First-principles data

According to r²SCAN+rVV10 with HSE06 band edges, RbNdSe2(0001) [R-3m] with a MoC(10-11) [P-6m2] overlayer (remark: this method failed a lab check: a barrier's change between two metals on one substrate; 4f levels left out) has an electron Schottky barrier of 2.42 eV and a hole Schottky barrier of 0.09 eV.
At the r²SCAN+rVV10 with HSE06 band edges level, Cmcm TaB(010) on F-43m CdSe(110) (remark: this method failed a lab check: a barrier's change between two metals on one substrate) shows an electron Schottky barrier of -0.23 eV and a hole Schottky barrier of 1.62 eV.